Computed values

r2SCAN run on Ca2P2O7 in C2/m finished: lowest optical phonon at the zone centre (negative if imaginary) = 90.65 cm⁻¹
r2SCAN run on LaCr2Si2C in P4/mmm, -1% uniaxial strain along [001] finished: lowest optical phonon at the zone centre (negative if imaginary) = 162.2 cm⁻¹
HSE06 run on In4Al3P6Sb in Cm, No. 8 finished: lowest optical phonon at the zone centre (negative if imaginary) = 56.75 cm⁻¹
PET-OMat-S+D3(BJ) (machine-learned potential) run on Ga2Al2BAs5 in R3m, No. 160, +1% (10-10) biaxial strain finished: lowest optical phonon at the zone centre (negative if imaginary) = 43.13 cm⁻¹